compound & case & method & remark & result \\
\hline
Si$_{0.5}$Ge$_{0.5}$(100)-(2×1):H (one H per dimer atom) & etch step (*Ge)2(*SiH)Ge• + NF3(g) → (*Ge)2(*SiH)GeF + NF2(g) (the dangling bond taking F from NF3), cell area 1.22 nm² & transition-state theory on RPBE//r2SCAN+rVV10 & r2SCAN+rVV10 missed its lab check on barriers; one random arrangement of the alloy; semilocal DFT tends to lower or remove radicals' barriers & log10 of the rate of crossing the barrier in s⁻¹ (from the gas at 1 Torr, per free site, 25 °C) -0.2; log10 of the rate of crossing the barrier in s⁻¹ (from the gas at 1 Torr, per free site, 250 °C) 1.3; log10 of the rate of crossing the barrier in s⁻¹ (from the gas at 1 Torr, per free site, 600 °C) 2.3 \\
β-Si3N4(10-10) with 4.5 NH2 and 4.5 NH per nm² & etch step (*N)3Si(OH) + H2O(g) → (*N)2Si(OH)2 + *NH (H2O breaking the Si-N back bond, with a neighbouring group of the surface as the proton's relay), 1.32 nm² cell & transition-state theory on HSE06-D3(BJ)//r2SCAN+rVV10 & r2SCAN+rVV10 missed its lab check on barriers & log10 of the rate of crossing the barrier in s⁻¹ (from the gas at 1 Torr, per free site, 25 °C) -37.6; log10 of the rate of crossing the barrier in s⁻¹ (from the gas at 1 Torr, per free site, 250 °C) -20.8; log10 of the rate of crossing the barrier in s⁻¹ (from the gas at 1 Torr, per free site, 600 °C) -11.8; log10 of the rate constant of crossing the barrier in s⁻¹ (from the adsorbed state, 25 °C) -36.5; log10 of the rate constant of crossing the barrier in s⁻¹ (from the adsorbed state, 250 °C) -15.8; log10 of the rate constant of crossing the barrier in s⁻¹ (from the adsorbed state, 600 °C) -4.8 \\